DFT results

GGA-PBEsol gives monoclinic InGaAl2P3N in Pm (remark: doubtful: it includes the strain energy of another functional's geometry) an energy of formation of -0.39 eV per atom.

vdW-DF-cx gives monoclinic Ba<sub>2</sub>SrCdFe<sub>2</sub>O<sub>6</sub> in C2/m an energy of formation of -2.11 eV per atom.

GGA-PBEsol predicts that tetragonal PbCdHgSn<sub>2</sub>S<sub>5</sub> in I4mm has an energy of formation of -0.44 eV per atom.

GGA-PBEsol gives cubic AuCd<sub>3</sub> in Pm-3m an energy of formation of -0.09 eV per atom.